crystal; space group; system; theory; remark; energy of formation [eV]
W2TiSi2C5; R3m; neutral W-on-Si antisite (site 1 of 2), 40-atom cell, from the pure elements; r²SCAN+D3(BJ)-ATM; -; 1.66
In4Ga3As7; P1; neutral In monovacancy (site 4 of 4), 28-atom cell, chemical potentials of the pure elements; DFT-r2SCAN; -; 3.65
TiMoSe3Te; P3m1; neutral Te-on-Se antisite (site 3 of 3), 24-atom cell, from the pure elements; SevenNet-l3i5 (machine-learned potential); doubtful: it includes the strain energy of another functional's geometry; 0.76
Hg4SSe2Te; I-42m; neutral interstitial H atom, 32-atom cell, chemical potentials of the pure elements; r²SCAN+SOC; doubtful: it includes the strain energy of another functional's geometry; 0.73
Sr2ZnO3; Immm; neutral Zn monovacancy, 30-atom cell, chemical potentials of the pure elements; DFT-HSE06; -; 4.25
SbAsO3; -; neutral Sb monovacancy in a sheet, 30-atom cell, chemical potentials of the pure elements; DFT-PBEsol; -; 4.07
BaSn2Ge2; I4/mmm; neutral Ba monovacancy, 25-atom cell, chemical potentials of the pure elements; DFT-HSE06; doubtful: it includes the strain energy of another functional's geometry; 2.76
Ga6Al2P5As3; Pm; neutral P interstitial, 32-atom cell, from the pure elements; DFT (LDA); doubtful: it includes the strain energy of another functional's geometry; 2.54
KNa2; P63/mmc; neutral Na interstitial, 36-atom cell, K-rich; PET-MAD-S 1.6 (machine-learned potential); -; 0.58
Ti2RuRh; Fm-3m; neutral H interstitial, 32-atom cell, from the pure elements; DFT-r2SCAN; -; 0.25
KSnFBr2; P21/m; neutral Br monovacancy (5-fold site), 30-atom cell, chemical potentials of the pure elements; DFT-r2SCAN; doubtful: it includes the strain energy of another functional's geometry; 3.01
Sc2V2Ge2N; I4/mmm; neutral Ge monovacancy, 35-atom cell, chemical potentials of the pure elements; PET-OMat-S (machine-learned potential); -; 2.45